Simulation summary

Crystal, Symmetry, Case, Theory, Remark, Result, experimental value
hexagonal TaNbCN, No. 186, -, PBEsol, -, DOS near EF (about ±0.2 eV) 0.304 states/eV per atom, -
tetragonal La₂NiLiSb₄, No. 115, "(100) biaxial strain, ε = +2%", r2SCAN, -, DOS near EF (about ±0.2 eV) 0.406 states/eV per atom; E(ε) − E(0) 7.626 meV atom⁻¹; direction-averaged in-plane stress σip (positive for tension) 2.315 GPa, -
trigonal NbW₂CN₂, No. 156, -, PBE, -, DOS near EF (about ±0.2 eV) 0.325 states/eV per atom, -
orthorhombic Cu₂NiSn, No. 59, "(001) biaxial strain, ε = +3%", PBE, -, DOS near EF (about ±0.2 eV) 0.470 states/eV per atom; E(ε) − E(0) 11.82 meV atom⁻¹; direction-averaged in-plane stress σip (positive for tension) 4.090 GPa, -
rhombohedral PdIn₂, No. 160, -, PBE, -, DOS near EF (about ±0.2 eV) 0.422 states/eV per atom; Fermi velocity averaged over the Fermi surface 7.570 10⁵ m/s, -
TiSSe, -, two-dimensional structure, MS2, -, DOS near EF (about ±0.2 eV) 0.136 states/eV per atom, -
C11b niobium disilicide, -, -, LDA, -, DOS near EF (about ±0.2 eV) 0.312 states/eV per atom; Fermi velocity averaged over the Fermi surface 6.791 10⁵ m/s, -
orthorhombic V₄Co₄N, No. 44, -3% uniaxial deformation along [010], PBEsol, -, DOS near EF (about ±0.2 eV) 1.212 states/eV per atom; spin polarization near the Fermi level -9.06 %; highest spin moment of any atom 0.354 Bohr magnetons; E(ε) − E(0) 3.574 meV atom⁻¹; uniaxial stress σ (positive in tension) -3.823 GPa, -
monoclinic RuCo₅, No. 10, -0.5% uniaxial deformation along [010], revPBE, -, DOS near EF (about ±0.2 eV) 1.342 states/eV per atom; spin polarization near the Fermi level -47.19 %; highest spin moment of any atom 1.820 Bohr magnetons, -
orthorhombic ordered BaSi₁.₅Ge₀.₅, No. 44, -, optB88-vdW, -, DOS near EF (about ±0.2 eV) 0.326 states/eV per atom, -
trigonal Au₂CuInSn, No. 156, "(112̄0) biaxial strain, ε = -1.5%", r2SCAN, -, DOS near EF (about ±0.2 eV) 0.288 states/eV per atom; E(ε) − E(0) 1.466 meV atom⁻¹; direction-averaged in-plane stress σip (positive for tension) -1.043 GPa, -
NiAs-type iron monotelluride, -, +1% uniaxial deformation along [0001], LDA, -, DOS near EF (about ±0.2 eV) 1.015 states/eV per atom; Fermi velocity averaged over the Fermi surface 2.720 10⁵ m/s; spin polarization near the Fermi level -39.91 %; highest spin moment of any atom 2.050 Bohr magnetons, "unstrained FeTe (P4/nmm): ordered moment = 2 μB (for Fe, approximate value, slight excess Fe, neutron diffraction)"
FeB-type titanium monosilicide, -, -1.6% uniaxial deformation along [010], LAK, -, DOS near EF (about ±0.2 eV) 0.269 states/eV per atom, -
orthorhombic V₂Cl, No. 21, -, r2SCAN, -, DOS near EF (about ±0.2 eV) 0.891 states/eV per atom; Fermi velocity averaged over the Fermi surface 2.552 10⁵ m/s, -
molybdenum(IV) telluride, -, "two-dimensional structure, uniaxial ΔL/L0 = -0.75% along the in-plane direction orthogonal to a shortest lattice vector", PBEsol, doubtful, DOS near EF (about ±0.2 eV) 0.205 states/eV per atom, -
tetragonal Bi₂S₂Te, No. 139, at 2 gigapascals, PBE+D3(BJ), doubtful, DOS near EF (about ±0.2 eV) 0.090 states/eV per atom, -
α-elemental magnesium, -, -, LDA, doubtful, DOS near EF (about ±0.2 eV) 0.368 states/eV per atom, -
tetragonal Au₂In, No. 139, constrained to the Au₂Al lattice, LAK, -, DOS near EF (about ±0.2 eV) 0.227 states/eV per atom; Fermi velocity averaged over the Fermi surface 13.26 10⁵ m/s, -
orthorhombic Ga₄NPAs₂, No. 25, -, LDA, -, DOS near EF (about ±0.2 eV) 0.216 states/eV per atom, -
Mo5RuAl2, P-4m2, -, SCAN, doubtful, DOS near EF (about ±0.2 eV) 0.553 states/eV per atom, -
Ba3PbO, Pm-3m, on the lattice of Sr3PbO, optB88-vdW, -, DOS near EF (about ±0.2 eV) 0.185 states/eV per atom; G_Hill 41.38 GPa; aggregate Young's modulus Y (VRH) 106.9 GPa; elastic constant C11 157.4 GPa; elastic constant C12 49.73 GPa; elastic constant C44 34.66 GPa, -
rhombohedral Na₆CS, No. 166, -, TPSS, -, DOS near EF (about ±0.2 eV) 0.152 states/eV per atom, -
MoRu, P4/mmm, -, PBEsol, -, DOS near EF (about ±0.2 eV) 1.042 states/eV per atom; Fermi velocity averaged over the Fermi surface 6.120 10⁵ m/s; G_Hill 134.0 GPa; aggregate Young's modulus Y (VRH) 350.9 GPa; elastic constant C11 543.3 GPa; elastic constant C12 127.7 GPa, -
NbSSe, -, "two-dimensional structure, uniaxial ΔL/L0 = -1.5% along the in-plane direction orthogonal to a shortest lattice vector", r2SCAN, -, DOS near EF (about ±0.2 eV) 0.903 states/eV per atom; E(ε) − E(0) 1.965 meV atom⁻¹; 2D uniaxial stress σ (positive in tension) -1.329 N/m, -
VWCN, R3m, "+2% uniaxial strain along [0001], other dimensions held", PBEsol, -, DOS near EF (about ±0.2 eV) 0.430 states/eV per atom; Fermi velocity averaged over the Fermi surface 4.602 10⁵ m/s; E(ε) − E(0) 4.615 meV atom⁻¹; uniaxial stress σ (positive in tension) 8.029 GPa, -
monoclinic Mo₂PtNiSi₄, No. 6, constrained to the Ti₂PtNiSi₄ lattice, revPBE, -, DOS near EF (about ±0.2 eV) 0.780 states/eV per atom, -
C15 LaNi₂, -, "(001) biaxial strain, ε = -4.5%", PBE, -, DOS near EF (about ±0.2 eV) 0.578 states/eV per atom; E(ε) − E(0) 28.29 meV atom⁻¹; direction-averaged in-plane stress σip (positive for tension) -6.681 GPa, -
cubic K₂AgGaH₆, No. 225, at 9 gigapascals, RPBE, -, DOS near EF (about ±0.2 eV) 0.086 states/eV per atom, -
rhombohedral La₂Au₄AgPb, No. 166, -, r2SCAN, -, DOS near EF (about ±0.2 eV) 0.372 states/eV per atom, -
rhombohedral ordered Hf₀.₅Zr₀.₅C, No. 166, sheared by +4.5% between the [11̄00] and [0001] axes, PBEsol, -, DOS near EF (about ±0.2 eV) 0.144 states/eV per atom; E(ε) − E(0) 15.67 meV atom⁻¹; τ 9.006 GPa, -
orthorhombic TaW, No. 65, -, r2SCAN, -, DOS near EF (about ±0.2 eV) 0.750 states/eV per atom; Fermi velocity averaged over the Fermi surface 6.297 10⁵ m/s, -
Mg2Sb, I4/mmm, -, PBEsol, -, DOS near EF (about ±0.2 eV) 0.284 states/eV per atom; G_Hill 15.51 GPa; aggregate Young's modulus Y (VRH) 42.11 GPa; elastic constant C11 82.48 GPa; elastic constant C12 26.19 GPa; elastic constant C13 36.74 GPa, -